formula & case & functional & remark & BE(Ru 3d5/2) relative to the Fermi edge with single-line experimental calibration [eV] & Ru 3d5/2 binding energy shift relative to the substrate peak [eV] \\
\hline
bare Ru(0001) & surface Ru atom (bonded to 9 Ru, and to Ru of the adsorbate; level with the adsorbate-free surface's top heavy atom; one of 3 alike) beside intact adsorbed (benzene)(1,3-cyclohexadiene)ruthenium, coverage 0.99 per nm² & PBEsol ΔSCF on r2SCAN+rVV10 geometries & its lab check passed, but had no case like this; partly dissociated, with a bond stretched by over 18% & 279.78 & -0.22 \\